DFT results

Calculations on Cu4ZnCdGe2S4Te4 in P1 with r2SCAN meta-GGA yield a ρ_calc of 5.434 g/cm^3, a mean NN distance of 2.382 Å, a unit-cell edge length a of 6.894 Å, a lattice constant b of 7.000 Å, a lattice parameter c of 8.123 Å and an average distance from Cd to its 4 nearest neighbors of 2.675 Å.